We ran rev-vdW-DF2 on the bilayer of one GaSe-type InS layer on one polar α-In2Se3-type Ga2Se3 layer (1×1 on 1×1 cells, the polar layer strained to fit, as the polar layer's dipole switches from away from GaSe-type InS to toward it) (remark: not checked against measurements; sensitive to the choice of valence shells) and found that its ΔE is 0.87 meV Å⁻².
We ran r2SCAN on aluminum arsenide (F-43m, cubic) (under [110] uniaxial compressive stress) (remark: not checked against measurements; in r2SCAN an instability sets in before the peak) and found that its ideal compressive strength σc (first local maximum in true stress) is 28.9 GPa, its engineering compression strain ε_peak corresponding to the peak stress is 18 % and its theoretical strength as a fraction of the modulus of elasticity E is 0.245.
When a C atom (in C3NiO3; bonded to O and Ni, and to Pt of the surface; one of 2 alike) of the adsorbed product of the step Ni(CO)4 → Ni(CO)3* + CO* on clean Pt(111) (adsorption density 0.94 nm⁻²) is calculated with PBEsol ΔSCF on r2SCAN+rVV10 geometries (remark: not checked against measurements; the program warned about the relaxation's electronic state; the product may have lower forms), the C 1s BE shift (adsorbate-free surface WF added, ref. C bound to O and Ni in Ni(CO)4 gas) is -2.16 eV.
We ran PBEsol ΔSCF on r2SCAN+rVV10 geometries on a C atom (in C3H8O3V; bonded to H, O and 2 C) of the adsorbed product of the step O-VO(OiPr)2* + H2O → O-VO(OH)(OiPr)* + iPrOH (earlier: VO(OiPr)3 binds at O-H and loses OiPr as iPrOH) on α-cristobalite SiO2(101) surface with 4.9 single silanol groups per nm² (adsorption density 0.61 nm⁻²) (remark: its lab check passed, but had no case like this; the product may have lower forms) and found that its C 1s core-level binding energy (CLBE, from the surface's pre-adsorption vacuum level, aligned to one measured peak) is 292.17 eV.
We ran optB86b-vdW on r2SCAN geometries on vacancy-assisted Co migration in rhodium silicide (Pnma, orthorhombic) (replacing rhodium, paired with a rhodium vacancy, b the shortest and c the longest axis) (remark: not checked against measurements) and found that its Eb(solute–vacancy), with Eb > 0 for attraction is 0.05 eV.
We ran HSE06 on r2SCAN geometries on an O atom (bonded to 1 Ga and 2 Zn; 2.95 Å from the defect) at an O vacancy (charge 0; the missing O was bonded to 1 Ga and 3 Zn; nearest metals Ga at 1.6 Å, Zn at 1.7 Å, Zn at 2.6 Å, Zn at 2.8 Å and Ga at 3.2 Å) in amorphous Ga-Zn-O with Ga:Zn = 1:5 (remark: such values missed their lab check; a learned potential made the glass) and found that its ¹⁷O quadrupole coupling C_Q (eQV_zz/h) is 4.79 MHz.
When substitutional Si on the C site near the SiO2/4H-SiC(1-100) interface (in 4H-SiC, 5.6 Å from interface 2, site coordinated by 4 Si) is calculated with HISS (remark: one site in one model; shallow levels aren't counted), the favored charge state with the Fermi energy at the 4H-SiC VBM is 1 e and the stable charge state at the CBM of 4H-SiC is 0.00 e.
We ran PBEsol on the band of the bend of OH bonded to two Hf (the lower in wavenumber of 2 such; 2 modes per cell) at the reacting site before the step O-H* + ZrCl4 → O-ZrCl3* + HCl on hydroxylated monoclinic HfO2(-111) slab carrying 2.3 bridging and 2.3 terminal OH groups per square nanometer (cell area 1.3 nm²) (remark: not checked against measurements) and found that its per-cell infrared absorption intensity for light polarized normal to the surface is 43 km/mol.
We ran RPBE//rev-vdW-DF2 on CH3NCHC(CH2)OH* on NiSi(010) (Ni/Si termination, cell with b < a < c) (remark: the same calculation in rev-vdW-DF2 missed its lab check) and found that its surface binding energy of the adsorbate, Eb (negative if bound) is -1.23 eV and its formation energy relative to CH4(g), H2O(g), NH3(g) and H2(g) is 5.24 eV.
We ran rev-vdW-DF2 on SiH3 adsorbed on the Si-terminated (111) face of CoSi2 after preadsorption of 5.4 CH3 species per nm² (surface cell area 1.12 nm²) (remark: this method missed its lab check on clean surfaces; the surface itself rearranges) and found that its formation energy relative to SiH4(g) and H2(g) is -0.72 eV and its weakening of adsorption relative to the clean surface (positive if weaker) is 0.16 eV.
We ran HSE06-D3(BJ)//r2SCAN+rVV10 on the etch step *Ga + *NH2 + HCl(g) → *Ga-Cl + NH3(g) (HCl turning NH2 into NH3; once the site has reacted with 1 HCl) on GaN(10-10) surface with one NH2 on every surface Ga atom and one H on every surface N atom (0.99 nm² surface cell) (remark: includes the relief of any strain from the step before; other bonds change too) and found that its theoretical post-step slab gap (thin slab, incl. surface states, free of gaseous products) is 3.02 eV, its highest occupied orbital energy ε_HOMO of the slab relative to E_vac (post-step, any volatile product removed) is -7.00 eV and its vacuum-referenced energy of the slab's lowest unoccupied state after reaction and desorption of any volatile product is -3.98 eV.
We ran optB86b-vdW on r2SCAN geometries on Cr solute in niobium monocarbide (Fm-3m, cubic) (Δμi ≤ 0 and vacancy E_f ≥ 0 as the only bounds on the rich limits, no limits from other compounds) (remark: not checked against measurements; this route is in doubt) and found that its activation energy for interstitial diffusion at equilibrium under Nb-rich conditions, referenced to the most stable site is 6.28 eV and its activation energy for interstitial diffusion at equilibrium under C-rich conditions, referenced to the most stable site is 6.41 eV.
We ran r2SCAN with HSE06 band edges on Pt_i in gallium aluminum phosphide (Ga3AlP4) (P-43m, cubic) (ordered alloy) (remark: a lower state may be missing) and found that its E_ZPL (electron capture, initial charge +1) is 1.74 eV, its lattice relaxation energy for electron capture by the +1 charge state is 0.23 eV, its mean phonon energy Eph for capture of an electron by the +1 charge state is 29 meV, its lower limit of the Huang-Rhys parameter for electron capture at q = +1 is 8.1, its classical electron capture barrier for charge state +1 is 2.48 eV and its PL FWHM (300 K, electron capture, initial charge +1) is 0.27 eV.
When the etch step Br2(g) → Br (on a further Si) + Br (on the site's own Si), with the surface's Si-Si parted, and Si-H formed (the first reaction of Br2 near the Si-H end group's bond of (*Si)(*SiH)2SiH) on Si(110) surface with each topmost Si atom bonded to one H atom (1.25 nm² surface cell) is calculated with r2SCAN+rVV10, the change in outward dipole moment per cell from the initial surface to the transition state is -1.21 e Å, the Hirshfeld charge on the reacting Si atom at the transition state is 0.09 e, the Hirshfeld charge on the reacting H atom at the transition state is -0.04 e and the out-of-plane dipole change per cell with the reaction products still adsorbed (relative to the surface before reaction, positive outwards) is -0.57 e Å.
When α-In2Se3-prototype monolayer AlInS2Se (top to bottom S-In-Se-Al-S) (polar structure (tetrahedral metal below), homogeneous reversal with the lattice fixed, starting from tetrahedral metal below and octahedral above, s is the all-atom path length) is calculated with r2SCAN+rVV10 (remark: not checked against measurements), the vertical position of the middle anion relative to the mean of the two metal heights (positive up) at s = 4.7 Å is -0.47 Å.
We ran r2SCAN on As on Te's site next to a vacancy of Te in zinc-blende CdTe (F-43m) (charge +1) (remark: such values missed their lab check, which had only other elements) and found that its initial-state Cd 3d BE shift vs. pristine bulk (one atom, 5.6 Å from defect center) is 0.70 eV, its mean initial-state Te 3d binding energy shift of 4 atoms at 6.1 Å from the defect centre, relative to the pristine crystal is 0.06 eV, its mean initial-state Te 3d binding energy shift of 4 atoms at 6.2 Å from the defect centre, relative to the pristine crystal is 0.40 eV, its initial-state Te 3d BE shift vs. pristine bulk (one atom, 6.9 Å from defect center) is 0.03 eV and its initial-state Te 3d BE shift vs. pristine bulk (one atom, 7.0 Å from defect center) is 0.42 eV.